{"formula": "Sc₄PdCu₂Ga", "sg": "R3̄m", "xc": "PET-OMat-S (machine-learned potential)", "compression modulus [GPa]": 90}
{"formula": "Ni₆SbTe₂(100) surface", "sg": "I4mm", "case": "film 5.6 angstroms in thickness", "xc": "PBEsol", "theoretical band gap [eV]": 0.0}
{"formula": "Y₄CNSe₂", "sg": "P2/m", "case": "neutral Y interstitial, vs. pure elements, 32 atoms/cell", "xc": "PET-MAD-S 1.6 (machine-learned potential)", "E_form [eV]": 6.5}
{"formula": "HfGaS", "sg": "P4/nmm", "case": "neutral Hf-site vacancy, vs. pure elements, 24 atoms/cell", "xc": "PET-MAD-S 1.6 (machine-learned potential)", "E_form [eV]": 3.9}
{"formula": "Y₄As₂SbBi", "sg": "P2/m", "xc": "r²SCAN", "volume per atom [Å^3/atom]": 28}
{"formula": "cadmium diarsenide (CdAs₂)", "sg": "P4₁2₁2", "xc": "r²SCAN", "volume per atom [Å^3/atom]": 27}
{"formula": "MgLaZn₂In", "sg": "I4̄m2", "case": "neutral La-on-In antisite, vs. pure elements, 25 atoms/cell", "xc": "r²SCAN+SOC", "remark": "doubtful: it includes the strain energy of another functional's geometry", "E_form [eV]": 2.0}
{"formula": "BaCaBiBr(101̄1) surface", "sg": "R3̄m", "case": "film 13.5 angstroms in thickness", "xc": "PET-MAD-S 1.6 (machine-learned potential)", "E_surf [J/m2]": 0.5}
{"formula": "ZrAl₂Si", "sg": "I4/mmm", "xc": "PET-OMat-S (machine-learned potential)", "compression modulus [GPa]": 113}
{"formula": "InAl₅PAs₅", "sg": "P3m1", "case": "neutral In-site vacancy, 48-atom supercell", "xc": "r²SCAN", "theoretical widest band gap in the vicinity of the Fermi level [eV]": 1.045, "theoretical electronic gap between occupied and empty levels [eV]": 0.000}
{"formula": "LaAl₃O₆", "sg": "C2/c", "case": "Hf-on-La substitution, 1 in every 4 substituted", "xc": "HSE06", "theoretical widest band gap in the vicinity of the Fermi level [eV]": 4.591, "theoretical electronic gap between occupied and empty levels [eV]": 0.793, "net spin magnetic moment per cell [μB]": 1}
{"formula": "MnPt₇Ge₂", "sg": "I4/mmm", "xc": "PBEsol", "magnetic moment [μB per atom]": 0.4}